Calculated properties

Task: estimate the LDA result for the (100) facet of monoclinic LaBS3 (P21/m, no. 11) (film 10.0 angstroms in thickness).
Answer: CBM depth below vacuum 4.21 eV

Q: What does HSE12s give for the (110) surface of BeZnS2 (Pmn21) (9.7 Å film)?
A: The CBM depth below vacuum is 3.20 eV.

Task: estimate the r2SCAN result for the (010) facet of orthorhombic ordered Ga0.6Al0.4P (Imm2, no. 44) (film 9.6 angstroms in thickness).
Answer: CBM depth below vacuum 4.52 eV

Q: What does SOGGA give for the (11-20) facet of wurtzite indium bismuthide (film 9.5 angstroms in thickness)?
A: The CBM depth below vacuum is 3.83 eV.

Q: What does HSE06 give for the (11-20) surface of YbZn2As2 (P-3m1) (8.3 Å film)?
A: The CBM depth below vacuum is 2.98 eV.

Task: estimate the PBEsol result for the (100) facet of tetragonal AgBGeO4 (I-4, no. 82) (film 4.9 angstroms in thickness).
Answer: CBM depth below vacuum 3.55 eV

Task: estimate the HSEsol result for the (110) facet of monoclinic magnesium niobium oxide Mg2Nb2O7 (C2/m, no. 12) (film 15.5 angstroms in thickness).
Answer: CBM depth below vacuum 3.75 eV

Q: What does AM05 give for the (110) facet of orthorhombic barium palladium sulfide BaPdS2 (Cmcm, no. 63) (film 11.3 angstroms in thickness)?
A: The CBM depth below vacuum is 2.54 eV.

Q: What does HSE12s+SOC give for the (11-20) surface of InAl4N2P3 (R3m) (5.5 Å film)?
A: The CBM depth below vacuum is 4.30 eV.

Task: estimate the MS2 result for a free-standing 2D crystal of rhombohedral tin mercury selenide SnHgSe2 (R3m, no. 160) (1-layer-thick film) (remark: doubtful).
Answer: CBM depth below vacuum 4.32 eV

Q: What does PBEsol give for the (010) facet of monoclinic silver gallium telluride (P21/c, no. 14) (film 12.2 angstroms in thickness)?
A: The CBM depth below vacuum is 4.03 eV.

Task: estimate the HSE06 result for the (10-10) facet of rhombohedral calcium lanthanum zirconium oxide CaLa2ZrO6 (R-3, no. 148) (film 5.2 angstroms in thickness).
Answer: CBM depth below vacuum 1.58 eV

Q: What does HSE06 give for the (100) facet of orthorhombic lanthanum yttrium oxide (Pnma, no. 62) (film 9.1 angstroms in thickness)?
A: The CBM depth below vacuum is 1.76 eV.

Q: What does PBEsol give for the (001) facet of monoclinic zirconia (C2/m, no. 12) (film 13.0 angstroms in thickness)?
A: The CBM depth below vacuum is 3.99 eV.
In the lab, ZrO2 (phase not stated) shows an electron affinity of 2.4 eV.

Q: What does HSE06 give for the (0001) facet of rhombohedral neodymium oxyfluoride (film 6.5 angstroms in thickness)?
A: The CBM depth below vacuum is 1.61 eV.

Task: estimate the optB88-vdW result for the (10-10) surface of Cs3F2Cl (P-3m1) (11.4 Å film).
Answer: CBM depth below vacuum 1.68 eV